Calculated properties

Calculations on AsLi6NbO8 (space group P2) with TPSS yield a theoretical band gap of 3.36 eV.
Calculations on TaNb2TiCo8 (space group P3m1) with r2SCAN (remark: doubtful) yield a theoretical band gap of 0.00 eV.
Calculations on RbHgF3 (space group Pm-3m) (+3% biaxial strain in the (001) plane, other dimensions held) with PBE yield a theoretical band gap of 0.53 eV.
Calculations on alpha-Br3CsPb (at 0.5 GPa) with r2SCAN+D3(BJ) yield a theoretical band gap of 2.01 eV.
Calculations on PbSrTa2O6 (space group P4/mmm) (on the lattice of BaSrTa2O6) with r2SCAN yield a theoretical band gap of 0.00 eV.
With LDA, we obtain for NbO6SnSr2 (space group P4/mmm) (at 4 GPa) a theoretical band gap of 0.00 eV.
With LDA, we obtain for Mo2N3W (space group P-6m2) (+1% biaxial strain in the (11-20) plane) a theoretical band gap of 0.00 eV.
Calculations on ordered Ga0.25Sc0.75N (space group P-43m) (on the lattice of GaY3N4) with PBEsol yield a theoretical band gap of 1.45 eV.
With r2SCAN, we obtain for ordered Ge0.75Sn0.25S0.5Te0.5 (space group P4/mmm) (at 0.5 GPa) a theoretical band gap of 0.00 eV.
Calculations on Cd5Te6Zn (space group P31m) with HSE06@PBE yield a theoretical band gap of 1.46 eV.
Calculations on ordered In1.5Ga0.5O3 (space group R3) (-3% biaxial strain in the (0001) plane, other dimensions held) with HSE06@PBE yield a theoretical band gap of 3.40 eV.
Calculations on AgMo (space group Cmmm) (+1.2% biaxial strain in the (010) plane) with PBE yield a theoretical band gap of 0.00 eV.